Simulation summary

crystal; space group; system; theory; remark; result
2H-AlN; -; Mo dopant on an Al site, net spin 2 μB at charge +1 and 1 μB at charge 0; DD-r2SCAN; the spin is unsure; "configuration-coordinate difference ΔQ between the q = +1 and q = 0 equilibrium geometries 1.71 amu^½ Å; largest atomic displacement between the +1 and 0 charge states 0.15 angstrom"
amorphous CaMgSi2O6; -; reaction Mg-O + NH3 → Mg-NH2 + H-O of one molecule with one Mg-O bond, lowest found in a search over such bonds; r2SCAN on r2SCAN+rVV10 geometries; "barely checked against measurements; a learned potential made the glass; probably about 0.2 eV too low, to judge by coupled cluster on molecules; the search is unsure in glasses with a metal; not counting bonds whose product is barely a minimum"; relative TS energy ΔETS (w.r.t. the gas-phase reactant and guest-free glass) 1.09 eV
bare GaAs (110) substrate; -; "Si atom (in H2ISi; bonded to 2 H and I, and to As of the surface) of reacted SiH2I2 (split into H2ISi (on As) and I (on Ga)), coverage 0.74 per nm²"; HSE06 ΔSCF on r2SCAN+rVV10 geometries; "its lab check passed, but had no case like this; other products may be lower"; Si 2p3/2 core-level binding energy (CLBE, from the surface's pre-adsorption vacuum level, aligned to one measured peak) 106.22 eV
monoclinic ZrO2; P21/c; Cl on O's site next to F on O's site, charge -1, spin 1/2, on the O site with 3 Zr at a mean 2.09 Å and the O site with 3 Zr at a mean 2.09 Å, about C1 symmetry, nucleus: Zr with 5 O at 2.11 to 2.27 Å, 1 F at 2.35 Å and 1 Cl at 2.41 Å, 4.52 Å from the atom with the most spin; r2SCAN on HSE06 geometries; "hardly checked against measurements for such a metal; this charge is never the stable one; the orbital term is left out, and may be large; the isotropic part lacks core polarization; in a test radical the isotropic part was over 25% off the all-electron value"; anisotropic component (A∥ − A_iso)/2 of the ⁹¹Zr hyperfine tensor 0.49 MHz
diffusion of chlorine in bulk iridium; -; -; r2SCAN+rVV10; the same calculation in r2SCAN missed its lab check; "substitutional chlorine energy relative to the most stable chlorine state there 0.03 eV; E(Cl_Ir + V_Ir pair) − E(most stable Cl state there) 0.00 eV"
monoclinic Ga2O3; -; Li–In complex (Li_Ga–In_Ga), charge -1, spin 1/2, on the Ga site with 4 O at a mean 1.84 Å and the Ga site with 6 O at a mean 2.00 Å, about C1 symmetry, nucleus: Ga with 4 O at 1.78 to 1.88 Å, 3.23 Å from the atom with the most spin; PBEsol on HSE06 geometries; the isotropic part lacks core polarization; "A_iso(⁶⁹Ga) -25.1 MHz; Ga-69 dipolar hyperfine constant A_dip (A∥ = A_iso + 2A_dip) 0.08 MHz"
amorphous InGaO_x (In/Ga = 1/1); -; "Ga atom (bonded to 5 O; 3.14 Å from the defect) at an O vacancy (charge +2; the missing O was bonded to 3 In and 1 Ga; nearest metals In at 2.4 Å, In at 2.4 Å, Ga at 2.5 Å, In at 2.6 Å and Ga at 3.1 Å)"; r2SCAN meta-GGA; "such values missed their lab check; a learned potential made the glass; includes a lasting rearrangement of the glass"; "nuclear quadrupole coupling constant C_Q of ⁷¹Ga -14.4 MHz; EFG asymmetry parameter η 0.87"
amorphous GaZnO_x (Ga/Zn = 2/1); -; "Ga atom (neighbours O at 1.84, 1.86 and 1.86 Å; H at 1.66 Å; nearest metal Zn at 2.73 Å; 1.66 Å from the defect) at an O vacancy holding one H (charge +1; as H on metal; the missing O was bonded to 3 Ga; nearest metals Ga at 1.8 Å, Ga at 1.9 Å, Ga at 2.9 Å, Ga at 3.5 Å and Zn at 3.5 Å)"; r2SCAN meta-GGA; "not checked against measurements; a learned potential made the glass; without the cell's charged background, about 0.2 eV higher per unit of positive charge; with the core hole its sign may differ"; "initial-state chemical shift of the Ga 1s binding energy from its mean in the defect-free film 0.43 eV; defect-induced initial-state shift in the Ga 1s binding energy of the same atom 0.57 eV"
hydroxylated anatase TiO2(001), with 4.7 terminal OH per nm²; -; recoil ejection of Ti(OH) from the surface, kick along the outward normal to the group Ti(OH) as a whole, which has 4 Ti-O bonds to the surface and whose Ti lies 2.25 Å below the highest atom, 1.28 nm² cell at 0 K; RPBE on r2SCAN geometries; not checked against measurements; neutral Ti(OH) removal energy at frozen geometry 15.60 eV
hydroxylated monoclinic HfO2 (001) facet with 7.6 μ-OH groups per nm²; -; "O atom (bonded to H and C, and to Hf of the surface; donating an H bond to O) of intact adsorbed MeOH, coverage 0.95 per nm²"; r2SCAN+rVV10; -; "length of the O–H bond 0.99 angstrom; length of the O–C bond 1.44 angstrom; bond length between adsorbate O and surface Hf 2.36 angstrom; length of the hydrogen bond donated to oxygen, measured between H and the acceptor 1.89 angstrom; Δz above the uppermost heavy atom of the adsorbate-free surface 0.8 angstrom"
amorphous Si-O-C network in which 9% of the atoms are C and none are H (model stoichiometry Si42C10O64); -; reaction Si-C + HBr → Si-Br + H-C of one molecule with one Si-C bond, at one 1.97 Å bond picked for a low transition state, with the attacked Si bonded to 2 O and 2 C, and the leaving C to 4 Si at angles of 84°, 104° and 129° to the bond, in the product; r2SCAN+rVV10; the glass is a bond-switching model; "Bader charge on Si at the site of attack 2.93 e; QTAIM charge of the leaving C atom -2.17 e; atoms-in-molecules (AIM) net charge of the molecule's bromine -0.61 e; AIM charge on the hydrogen atom being transferred 0.06 e"
amorphous GaZnO_x (Ga/Zn = 5/1); -; "O atom (bonded to 3 Ga; 2.71 Å from the defect) at an O vacancy holding one H (charge -1; as H on metal; the missing O was bonded to 3 Ga; nearest metals Ga at 1.8 Å, Ga at 1.8 Å, Ga at 1.9 Å, Zn at 3.6 Å and Ga at 3.6 Å)"; r2SCAN meta-GGA; "such values missed their lab check; a learned potential made the glass; metals trap two of the electrons"; "¹⁷O quadrupole coupling constant (C_Q) 5.22 MHz; EFG asymmetry parameter η 0.27"